| formula | space group | case | functional | remark | result |
|---|---|---|---|---|---|
| In-substituted ZnSe (F-43m, Zn-site dopant fraction 6.25%, dopant concentration 1.4×10²¹ cm⁻³) | - | periodic array of neutral dopants, at the undoped r2SCAN lattice, no spin-orbit coupling | LAK on r2SCAN geometries | not checked against measurements; its carriers are neither clearly free nor bound | ΔE_VBM (doped minus undoped, host cores aligned) 0.003 eV; remaining spectral weight at the top of the valence band 97 %; In-projected weight of the valence-band edge 0.8 %; minority-spin VBM minus majority-spin VBM 0.025 eV |
| germanium-I | - | S_Ge–F_i pair, at the measured lattice, charge +1, atom: F with 1 Ge at 1.90 Å, part of the defect | r2SCAN ΔSCF | such values missed their lab check, which had only other elements; one k-point can split like atoms by about 0.3 eV | F 1s BE shift referenced to the F_i defect with charge -1 1.90 eV; F 1s initial-state CLS vs. F_i (q = -1) 1.65 eV; final-state contribution to the F 1s core-level shift relative to interstitial F in charge state -1 0.25 eV |
| amorphous In-Ga-O with In:Ga = 2:1 | - | In atom (bonded to 5 O and 1 H; to 6 O without the defect; 2.16 Å from the defect) at an O vacancy holding one H (charge +1; as H on metal; the missing O was bonded to 2 In and 2 Ga; nearest metals Ga at 2.0 Å, In at 2.0 Å, In at 2.2 Å, Ga at 2.5 Å and Ga at 3.7 Å) | LAK on r2SCAN geometries | such values missed their lab check, which had only other elements; a learned potential made the glass | ¹¹⁵In nuclear quadrupole coupling constant (C_Q) -184 MHz |
| the gas-phase dissociative electron attachment e⁻ + MgCp(NHtBu) → MgCp⁻ + NHtBu | - | - | r2SCAN-D4//ωB97X-D3(BJ) | not checked against measurements | thermochemical threshold at 0 K 2.32 eV |
| O dangling bond (backed by one Si) with added F near the interface of SiO2 on Si(001) (model 2) | - | 3.8 Å into the amorphous SiO2 from interface 2 | TASK | one site in one model; shallow levels aren't counted; a lower structure may be missing; the passivant doesn't stay bonded at the defect; the defect moves or rebonds away from this site; its depth differs with its charge | stable charge q for E_V ≤ E_F ≤ E_C of Si -1 e |
| α-cristobalite SiO2(101) with 4.9 single silanols per nm² | - | band of the symmetric N-H stretch of weakly hydrogen-bonded NH2 bonded to N (mixed with the N-H stretch of NH bonded to Mo and N; one mode per cell) at the reacting site after the step O-MoCl4* + N2H4 → O-MoCl3(NHNH2)* + HCl (earlier: MoCl5 binds at O-H and loses Cl as HCl), 1.6 nm² cell | r2SCAN+rVV10 | such values missed their lab check in r2SCAN+rVV10; the product may have lower forms | wave number (harmonic) 3427 cm^-1; harmonic freq. (deuterated, H → D) 2474 cm^-1 |
| clean Si0.25Ge0.75(001)-(2×1) surface | - | band of the Si-H stretch of SiH2 bonded to C and Si (2 modes per cell) at the reacting site after the step SiH3CH3(g) → SiH2CH3* + H* (at the two atoms of one dimer (bare Si and bare Si)), 2.5 nm² cell | DFT (PBEsol) | not checked against measurements; the product may have lower forms; rough, from few k-points | IR intensity per cell summed over both in-plane directions 210 km/mol |
| amorphous Ga2O3 | - | Ga atom (neighbours O at 1.80, 1.83, 1.83 and 1.86 Å; nearest metal Ga at 3.00 Å), defect-free, quenched sample 8 | r2SCAN ΔSCF | not checked against measurements; a learned potential made the glass | Ga 2p core-level binding energy shift relative to the Ga average in the defect-free film 0.11 eV |
| adsorbate-free NiAl(110) | - | ordered monolayer of the alkyne C10H18 (R-C≡CH → RCC* + ½ H2, R = octyl) | rev-vdW-DF2 | not checked against measurements; a small difference, which magnifies errors | ΔE per added molecule (3.46 → 4.33 molecules/nm², ΔE < 0 favorable) -2.6 eV |
| a single Co adatom at a close-packed step of Pt(100) | - | - | transition-state theory on r2SCAN+rVV10 | this method missed its lab check on barriers | interlayer mass-transport rate per path, hopping mechanism, downward, at 25 °C 2e-06 s⁻¹; interlayer mass-transport rate per path, hopping mechanism, downward, at 100 °C 0.0097 s⁻¹; interlayer mass-transport rate per path, hopping mechanism, downward, at 250 °C 160 s⁻¹; interlayer mass-transport rate per path, hopping mechanism, downward, at 400 °C 35000 s⁻¹ |
| AlN (wurtzite), Ca content 16.7% and Ti content 16.7% of cation sites | - | (0001) film at +2% biaxial strain, one quasi-random Al32Ca8Ti8N48 cell, lowest unconstrained path found for polarization reversal in 48 formula units | HSE06 on r2SCAN+rVV10 geometries | not checked against measurements | barrier height for polarization switching 40.7 meV per formula unit |
| Mg3CdTe4 | P-43m | N on Te's site, an ordered alloy | HSE06 hybrid DFT | spin-orbit coupling matters here, and is left out; a lower state may be missing; a charge may not be stable; the host's gap may be too narrow; not checked against measurements | (+/0) defect level above the top of the valence band 0.24 eV; (+/0) defect level below the bottom of the conduction band 2.52 eV; (0/-) defect level above the top of the valence band 0.36 eV; (0/-) defect level below the bottom of the conduction band 2.39 eV |
| solid Y(thd)3(bipy) | - | molecular crystal, space group P-1, 2 formula units per primitive cell, hypothetical packing copied from the Dy analogue | r2SCAN-D4//rev-vdW-DF2 | the same calculation in rev-vdW-DF2 missed its lab check on differences between like compounds; melting and decomposition are ignored; this method overstates metal-organics' vapor pressures, on average over tenfold | common logarithm of the equilibrium vapor pressure in Pa at 25 °C -8.1; common logarithm of the equilibrium vapor pressure in Pa at 175 °C 2.2; common logarithm of the equilibrium vapor pressure in Pa at 225 °C 4.3; common logarithm of the equilibrium vapor pressure in Pa at 275 °C 5.9; sublimation point at 1 Torr 446 K |
| MgZn7Se8 | F-43m, cubic | Ti_i, an ordered alloy | r2SCAN meta-GGA | the spin is unsure; a lower state may be missing | number of unpaired electrons (q = +4) 0.0; number of unpaired electrons (q = +3) 1; number of unpaired electrons (q = +2) 2; number of unpaired electrons (q = +1) 3; Ti site-projected magnetic moment inside the PAW augmentation sphere, defect charge +3 0.88 Bohr magnetons; Ti site-projected magnetic moment inside the PAW augmentation sphere, defect charge +2 1.54 Bohr magnetons |
| amorphous In-Zn oxide (In:Zn = 1:2) | - | O atom (bonded to 3 In and 1 Zn; 3.22 Å from the defect) at an O vacancy with two H 4.3 Å away (charge 0; as two H on metals; the missing O was bonded to 4 In; the metals nearest to the vacant site are In at 2.2 Å, In at 2.7 Å, In at 2.7 Å, In at 2.9 Å and Zn at 3.0 Å) | r2SCAN meta-GGA | such values missed their lab check; a learned potential made the glass; includes a lasting rearrangement of the glass | ¹⁷O quadrupole coupling C_Q (eQV_zz/h) 2.15 MHz; asymmetry parameter of the nuclear quadrupole interaction 0.14 |
| pre-reaction complex of the gas-phase protolysis GaF3 + CH3CH2OH → Ga(CH3CH2O)F2 + HF | - | singlet | ωB97M-V//ωB97X-D3(BJ) | not checked against measurements | ΔH(298 K) relative to separated reactants -128.3 kJ/mol |